Calculated properties

PBEsol+SOC run on D019 Ni3In finished: DOS within ~0.2 eV of EF = 1.151 states/eV per atom, highest spin magnetic moment among all atomic sites = 0.168 μB, magnitude of the largest atomic orbital magnetic moment = 0.014 μB
r²SCAN run on Zr3C2 (No. 164), biaxial ε∥ = -1.5%, (11-20) plane finished: DOS within ~0.2 eV of EF = 0.483 states/eV per atom, elastic strain energy = 6.906 meV atom⁻¹, average in-plane stress (tensile positive) = -4.821 GPa